Calculated properties

Compound; Space group; System; Functional; Result
Mg4Ra2Se5S; C2, #5; -; PBEsol; "one-third of the trace of the high-frequency dielectric tensor 5.868; direction-averaged n(0) 2.422"
Pb2CdSnTe4; R3m; +2% uniaxial strain along [0001], other dimensions held; SevenNet-l3i5 (machine-learned potential); "strain energy Es 2.302 meV/atom; σ_uniaxial (tensile > 0) 1.094 GPa"